According to r2SCAN+rVV10, a gain peak (mostly the antisymmetric deformation of CH3 bonded to Si; the higher in wavenumber of 2 such) in the infrared difference spectrum (after less before, reacting groups only, field normal to the surface, 20 cm-1 line width) of the step O-H* + SiMe3(NMe2) → O-SiMe3* + HNMe2 on α-cristobalite SiO<sub>2</sub>(101) surface with 4.9 single silanol groups per nm² (1.6 nm² supercell) (remark: such values missed their lab check in r2SCAN+rVV10; the product may have lower forms) has a harmonic wavenumber of 1469 cm-1.